Q: What does r²SCAN give for the 10 O atoms (those within 4 Å of the defect) at interstitial H (charge -1; as H on metal; nearest metals Zn at 1.6 Å, Zn at 2.0 Å, Zn at 2.5 Å, Zn at 2.7 Å and Zn at 3.1 Å) in a-In–Ga–Zn–O with cation ratio In:Ga:Zn = 1:1:4 (remark: not checked against measurements; a learned potential made the glass; usually not the lowest form at this charge; without the cell's charged background, about 0.2 eV higher per unit of positive charge)?
A: The mean O 1s binding energy shift in the initial-state approximation, relative to the same atoms without the defect is -0.16 eV.

Task: estimate the harmonic transition-state theory on r²SCAN+rVV10//rev-vdW-DF2 result for the reaction CH3CH2CH2CH2* → CH3CH2CH2CH* + H* on Mo(110) (remark: the same calculation in rev-vdW-DF2 missed its lab check on barriers).
Answer: log10(k_1/s⁻¹), forward step, T = 200 °C 7.8, log10(k_1/s⁻¹), forward step, T = 300 °C 8.8, log10(k_1/s⁻¹), forward step, T = 400 °C 9.5 and log10 of the backward rate constant in site⁻¹ s⁻¹ at 300 °C and unit coverages 3.9

Q: What does r²SCAN give for an O atom (bonded to 2 In and 1 Ga; 3.68 Å from the defect) at interstitial H (charge -1; as a hydroxyl; nearest metals In at 2.6 Å, In at 2.6 Å, In at 2.6 Å, In at 2.8 Å and In at 3.1 Å) in amorphous In-Ga oxide (In:Ga = 3:1) (remark: not checked against measurements; a learned potential made the glass; it may ionize in a larger cell; metals trap two of the electrons, and in HSE06 such forms are almost never as stable as charge +1; includes a lasting rearrangement of the glass; without the cell's charged background, about 0.2 eV higher per unit of positive charge; with the core hole its sign may differ)?
A: The O 1s binding energy shift without final-state effects, relative to the O average in the defect-free film is -0.42 eV and the ΔE_B(O 1s, initial state) with respect to the same site in the defect-free cell is -0.16 eV.

Q: What does r²SCAN+rVV10 give for the reaction N-H* + HfCl4 → N-HfCl3* + HCl at a full inhibitor layer of benzenethiol (bound by PhSH + NH2* → C6H5S* + NH3; 3.4 per nm²) on NH₂/NH-terminated amorphous Si₃N₄ (4.3 NH₂/nm², 4.3 NH/nm²) (1.16 nm² supercell) (remark: not checked against measurements; its edge-sharing tetrahedra may be unusually reactive; one patch of a glass that a learned potential made; the slab has a lower form)?
A: The transition-state energy referenced to the reactants at infinite separation is 1.31 eV, the reaction barrier from the adsorbed state is 1.78 eV, the inhibitor-induced shift in transition-state energy (inhibited minus uninhibited surface, each at its best site) is 2.60 eV, the ΔE_rxn (separated reactants → adsorbed products) is 1.31 eV and the E(separated products) − E(separated reactants) is 1.54 eV.

Task: estimate the r²SCAN-D4//ωB97X-D3(BJ) result for the loss of F⁻ from WF₂(NH₂) on gas-phase electron attachment to leave neutral WF(NH₂) (remark: not checked against measurements; a ground state's spin is unsure).
Answer: 0 K thermochemical limit for the reaction 2.87 eV

Q: What does r²SCAN give for Sn on Si's site next to interstitial N in diamond cubic Si (Fd-3m) (charge +1, Cs symmetry, local vibrational mode: the 2nd highest of 3) (remark: the structure may be metastable in r2SCAN)?
A: The wave number within the harmonic approximation is 796 cm⁻¹, the harmonic frequency calculated in the 64-atom host supercell with one k-point is 810 cm⁻¹ and the harmonic vibrational frequency with the defect's ¹⁴N replaced by ¹⁵N is 777 cm⁻¹.

Q: What does optB88-vdW//r²SCAN+rVV10 give for the reaction Ru(PhEt)(Et-chd) → Ru(PhEt)* + Et-chd* (Ru(PhEt)(Et-chd) = (1-ethyl-1,4-cyclohexadiene)(ethylbenzene)ruthenium) at a full inhibitor layer of butanal (bound by butanal → C4H7O* + ½ H2; 3.8 per nm²) on clean Ru(0001) (1.57 nm² supercell) (remark: not checked against measurements; a surface atom is drawn up, over an unknown barrier; from a constrained structure, not a true saddle; its electronic state is in doubt; the inhibitors move aside, over an unknown barrier)?
A: The transition-state energy referenced to the reactants at infinite separation is 4.36 eV, the reaction barrier from the adsorbed state is 5.45 eV and the inhibitor-induced shift in transition-state energy (inhibited minus uninhibited surface, each at its best site) is 6.18 eV.

Task: estimate the r²SCAN-D4//ωB97X-D3(BJ) result for the dipolar dissociation (DD) channel e⁻ + SiF₃(O₂CH) → F⁻ + [SiF₂(O₂CH)]⁺ + e⁻ (gas phase) (remark: not checked against measurements).
Answer: 0 K thermochemical limit for the reaction 10.72 eV